Computed values

| formula | space group | case | functional | remark | result |
|---|---|---|---|---|---|
| Ba1 Lu4 O8 Pb1 | Amm2, No. 38 | -1.5% biaxial strain in the (001) plane | DFT (r2SCAN) | - | volume 14.5 Å³ per atom |
| Nb3Ti2Mo | Amm2 | on the lattice of Nb3W2Mo | DFT (PBEsol) | - | density of electronic states g(E) within roughly 0.2 eV on either side of the Fermi level 1.578 states/eV per atom; polarization-averaged intraband plasma energy 5.428 eV; ⟨ρλ⟩ (orientational average) 5.812 10⁻¹⁶ Ω m² |
| ordered HfSn$_{0.5}$Ge$_{0.5}$O$_4$ | C222, No. 21 | - | r2SCAN+D3(BJ) | doubtful: it includes the strain energy of another functional's geometry | E$_{form}$ -2.75 eV per atom |
| Br3 I1 Pt1 | C2/m, No. 12 | - | DFT (LDA) | doubtful: it includes the strain energy of another functional's geometry | E$_{form}$ -0.56 eV per atom |